Computed values

We ran PBE+D3(BJ) on ZnPbSiS4 (#160) (biaxially strained by -1.5% in the (0001) plane) and found that its average volume per atom is 22 Å3/atom. We ran rVV10 on lanthanum ditelluride (#205) and found that its theoretical band gap is 0.0 eV. We ran r²SCAN on hexagonal dicobalt germanide (at 4.5 GPa) and found that its electronic density of states near the Fermi level (within about 0.2 eV) is 0.872 states/eV per atom. When Li2AgAl3O6 (C2/m) (-1.6% biaxial strain in the (001) plane) is calculated with PBE, the conduction-band effective mass is 0.47 m_0. We ran r²SCAN+rVV10 on TiSeTe (#6) (lattice parameters set to MoSeTe values) and found that its electronic density of states near the Fermi level (within about 0.4 eV) is 0.400 states/eV per atom. When VPbCO (#156) (+0.75% shear, axes [1-100] and [0001]) is calculated with MACE-MPA-0 (machine-learned potential), the E(ε) − E(0) is 0.020 meV/atom and the shearing stress is 0.035 GPa. When Zr2GeSiO8 (I-4) (-1.6% uniaxial strain along [100]) is calculated with HSE06@PBE, the theoretical band gap is 6.0 eV. When anatase titanium(IV) oxide (biaxially strained by +1% in the (110) plane) is calculated with GW (G0W0@PBE), the theoretical band gap is 3.6 eV. In the lab, unstrained TiO2 (anatase, I41/amd) shows a band gap of 3.2 eV.